Calculated properties

r²SCAN+rVV10 run on a free-standing (211) film of 5 cation layers cut from antipolar orthorhombic (Pbca) Hf0.5Zr0.5O2, indexed on a 10.0 × 5.2 × 5.1 Å cell, Hf and Zr in alternate planes, at +1.5% biaxial strain, bare (remark: the same calculation in HSE06 missed its lab check; it may have no barrier to the lower form; only metastable; the k-mesh can miss a band edge) finished: ionization energy from the bulk VBM at the surface with the higher vacuum level = 7.36 eV, IE from the bulk valence band edge (lower-E_vac face) = 7.32 eV
ωB97M-V with measured sublimation enthalpies run on reaction Ru(cymene)(chd)(g) + 5/2 (CH3)3CNH2(g) → Ru(s) + 47/4 C2H4(g) + 5/2 HCN(g), chd: 1,3-cyclohexadiene, cymene: p-cymene (remark: this method missed its lab check) finished: Δ_rH(298 K) = 11.63 eV
HSE06 on r²SCAN geometries run on a-InGaZnO (In:Ga:Zn = 10:1:1), Ga atom (bonded to 4 O at 1.84 to 1.89 Å), defect-free, quenched sample 5 (remark: such values missed their lab check; a learned potential made the glass) finished: ⁷¹Ga quadrupole coupling C_Q (eQV_zz/h) = -16.6 MHz
r²SCAN on HSE06 geometries run on monoclinic HfO2 [P21/c], La on Hf's site next to interstitial Li, charge +2, spin 1, about C1 symmetry, nucleus: Li with 5 O at 1.80 to 2.26 Å and 3 Hf at 2.51 to 2.78 Å, part of the defect, 2.03 Å from the atom with the most spin finished: a_iso(⁷Li) = -1.71 MHz, anisotropic ⁷Li hyperfine constant b (A∥ = a + 2b) = -0.76 MHz, ⁷Li quadrupole coupling constant (QCC) = 0.19 MHz, N↑ − N↓ in the atom's Voronoi cell = -0.007 electrons
hybrid DFT (HSE06) run on O interstitial near the o-HfO2(100)/a-SiO2 interface, 4.8 Å into the amorphous SiO2 from interface 1, bonded to 2 Si at charge 0, bonded to 2 Si at charge -2 (remark: one site in one model; the defect moves or rebonds away from this site; its depth differs with its charge; this method missed its lab check; includes rebonding) finished: ΔQ = (Σ m_i ΔR_i²)^½ between charge states 0 and -2 = 25.9 amu^½ Å
transition-state theory with Eckart tunneling on ωB97M-V//ωB97X-D3(BJ) run on reaction SiBr4(g) + SiH2Cl2(g) → SiHCl2SiBr3(g) + HBr(g) (remark: not checked against measurements) finished: log10 of the fraction of collisions leading to reaction at 100 °C (high-pressure limit) = -42.0, log10 of the fraction of collisions leading to reaction at 200 °C (high-pressure limit) = -34.2, log10 of the fraction of collisions leading to reaction at 300 °C (high-pressure limit) = -29.0, log10 of the fraction of collisions leading to reaction at 400 °C (high-pressure limit) = -25.4
binary-encounter-Bethe (BEB) theory on G0W0 levels//ωB97X-D3(BJ) run on gaseous GaF3(SMe2), name: (dimethyl sulfide)trifluorogallium (remark: not checked against measurements) finished: total electron impact ionisation cross-section at 100 eV = 15.1 Å², total electron impact ionisation cross-section at 200 eV = 13.1 Å², total electron impact ionisation cross-section at 500 eV = 8.36 Å², total electron impact ionisation cross-section at 1000 eV = 5.29 Å²
RPBE on rescaled r²SCAN geometries run on HfSi2 [Cmcm], free-standing 1.7 nm thick (010) film, 11 atomic layers, both faces Si-terminated and cut 2.10 Å above the next Hf layer, 300 K, current along [001] (remark: not checked against measurements) finished: ballistic conductance per unit width at E − E_F = -0.2 eV = 13.2 G₀/nm, ballistic conductance per unit width at E − E_F = -0.1 eV = 13.2 G₀/nm, ballistic conductance per unit width at E − E_F = +0.1 eV = 11.6 G₀/nm, ballistic conductance per unit width at E − E_F = +0.2 eV = 11.4 G₀/nm
DFT (r2SCAN) run on a-InGaZnO (In:Ga:Zn = 3:1:2), O atom (bonded to 2 In and 1 Ga; 3.11 Å from the defect) at an O vacancy with one H 3.6 Å away (charge -1; as H on metal; the missing O was bonded to 3 In and 1 Ga; the metals nearest to the vacant site are Zn at 1.5 Å, Ga at 1.6 Å, In at 2.5 Å, Zn at 2.8 Å and Zn at 3.5 Å) (remark: such values missed their lab check; a learned potential made the glass; it may ionize in a larger cell; metals trap two of the electrons, and in HSE06 such forms are almost never as stable as charge +1) finished: nuclear quadrupole coupling constant C_Q of ¹⁷O = 4.49 MHz, quadrupolar asymmetry = 0.13
r²SCAN+rVV10 run on α-cristobalite SiO2(101) with 4.9 single silanols per nm², reaction O-H* + Ti(OEt)4 → O-Ti(OEt)3* + EtOH (first ligand exchange), 1.63 nm² cell finished: top of the slab's occupied states referenced to vacuum after the step once any gaseous product has left = -6.73 eV, post-reaction slab LUMO (vs. vacuum, any volatile product removed) = -2.61 eV, reaction-induced change in the cell's outward surface dipole, with any gaseous byproduct removed, relative to the surface before the step = 0.39 e Å
LAK on r²SCAN geometries run on a-GaZnO (Ga:Zn = 1:1), O atom (bonded to 2 Ga and 1 Zn; 3.16 Å from the defect) at interstitial H (charge -1; as a hydroxyl; nearest metals Zn at 2.4 Å, Zn at 2.5 Å, Ga at 2.6 Å, Zn at 2.7 Å and Ga at 2.9 Å) (remark: such values missed their lab check; a learned potential made the glass; metals trap two of the electrons; the sign means little, as η is near 1) finished: nuclear quadrupole coupling constant C_Q of ¹⁷O = -5.32 MHz
DD-PBE0 on HSE06 geometries run on wurtzite gallium(III) nitride, complex of a substitutional Cd impurity at the Ga site and a Ga interstitial (Cd_Ga–Ga_i), charge +1, spin 1/2, about Cs symmetry, nucleus: N with 5 Ga at 2.00 to 2.17 Å, 2.02 Å from the atom with the most spin, mean of 2 alike (remark: this charge is never the stable one) finished: ¹⁴N Fermi contact hyperfine constant = 34.9 MHz, axial part b of the ¹⁴N hyperfine interaction (A∥ = a_iso + 2b) = 2.78 MHz, ¹⁴N NQCC = 0.70 MHz, N↑ − N↓ in the atom's Voronoi cell = 0.061 electrons
PBEsol on r²SCAN geometries run on substitutional Pd on the W site in amorphous W4N, mean over sites (remark: not checked against measurements; a learned potential made the glass; sites were chosen for an easy hop of the host's atom) finished: E_m (hop into adjacent W vacancy) = 0.50 eV
r²SCAN+rVV10 run on hydroxylated monoclinic ZrO2(001), with 7.5 bridging OH per nm², band of the Mo-O stretch of O bonded to Mo (one mode per cell) at the reacting site after the step O-H* + MoO2Cl2 → O-MoO2Cl* + HCl, 1.1 nm² cell (remark: not checked against measurements; the product may have lower forms) finished: out-of-plane IR intensity per cell = 80 km/mol
harmonic transition-state theory on r²SCAN+rVV10//rev-vdW-DF2 run on reaction TaH(NH2)Cp2* + H* → Ta(NH2)Cp2* + H2* on N-terminated ε-TaN(10-11) (remark: the same calculation in rev-vdW-DF2 missed its lab check on barriers; an adsorbate's ring lies on the surface, and has nearly left its metal; the path's real top is probably higher; only an estimate, as no saddle converged; a reactant or product has no intact minimum) finished: log10(k_f/s⁻¹) at 200 °C, per site at unit coverages = -4.4, log10(k_f/s⁻¹) at 300 °C, per site at unit coverages = -1.2, log10(k_f/s⁻¹) at 400 °C, per site at unit coverages = 1.1
rev-vdW-DF2 run on p(2×2)-O on Ir(111) at a quarter monolayer in fcc hollows, band of the scissor of CH2 bonded to two C (the higher in wavenumber of 2 such; one mode per cell) at the reacting site after the step Ru(EtCp)2 → C14H17Ru* + H* (Ru(EtCp)2 dissociates at a C-H bond of an ethyl's CH3), 1.0 nm² cell (remark: such values missed their lab check in r2SCAN+rVV10; the product may have lower forms) finished: harmonic vibrational wavenumber ν̃ = 1400 cm^-1